Computed values

formula  symmetry  system  functional  result
VPtSi  F-43m  -  LDA  DOS within ~0.2 eV of EF 0.866 states/eV per atom; Fermi-surface average of vF 1.741 10⁵ m/s; spin polarisation near the Fermi level 84.61 %; largest atomic spin magnetic moment 0.879 Bohr magnetons
V2SeTe3  P3m1  on the lattice of Mo2SeTe3  rev-vdW-DF2  average nearest-neighbour interatomic distance 2.628 Å; mean bond length between the V site and its 6 nearest neighbours 2.647 Å
NiCu2  Fm-3m  -  PET-OMat-S (machine-learned potential)  volume 13.6 Å³ per atom
NbSnS4  Cmmm  -  MACE-MPA-0 (machine-learned potential)  volume 22.5 Å³ per atom